DFT results

BiS2 (C2/m), +1.6% uniaxial strain along [001] by CHGNet 0.3.0+D3(BJ) (machine-learned potential) (remark: doubtful: it relaxed to a cell whose proportions differ from the given one's by over 8%) -> volume 22 Å³ per atom
Lu6O3N2 (C2/m), +1.5% biaxial strain in the (100) plane, other dimensions held by DFT-PBEsol -> density of states within about 0.4 eV of the Fermi level 0.329 states/eV per atom, energy relative to the unstrained cell 6.955 meV/atom, mean in-plane stress, positive in tension 5.140 GPa
MnCoPdAu6 (Cm) by DFT-r2SCAN -> calculated band gap 0.0 eV
Mg6Si2NF (Fm-3m), +1.6% biaxial strain in the (111) plane by PET-MAD-S 1.6 (machine-learned potential) -> energy relative to the unstrained cell 3.679 meV/atom, mean in-plane stress, positive in tension 2.362 GPa